Calculations on W3TiC4 in Cmm2, orthorhombic with r²SCAN yield a total EPC strength λ of 0.690 and an electronic MFP λ_e (T = 300 K) of 2.696 nm.
Calculations on TiMo2Sn in Ama2 with r²SCAN (remark: doubtful) yield a total EPC strength λ of 0.330 and an electronic MFP λ_e (T = 300 K) of 4.174 nm.
Calculations on Ti2InB2 in Cmmm with r²SCAN yield a total EPC strength λ of 0.319 and an electronic MFP λ_e (T = 300 K) of 8.022 nm.
With PBEsol, we obtain for Pt2CuZn in Fm-3m a total EPC strength λ of 0.081 and an electronic MFP λ_e (T = 300 K) of 62.77 nm.
With r²SCAN, we obtain for Lu2ScZrP4 in P2/m, monoclinic a total EPC strength λ of 0.217 and an electronic MFP λ_e (T = 300 K) of 14.34 nm.
Calculations on CaMg in Pm-3m with r²SCAN yield a total EPC strength λ of 0.262 and an electronic MFP λ_e (T = 300 K) of 14.01 nm.
With r²SCAN, we obtain for Sr5Ga in P4/mmm, tetragonal (remark: doubtful) a total EPC strength λ of 0.174.
With r²SCAN, we obtain for Ta3TiC4 in Pmmm, orthorhombic a total EPC strength λ of 0.693 and an electronic MFP λ_e (T = 300 K) of 4.845 nm.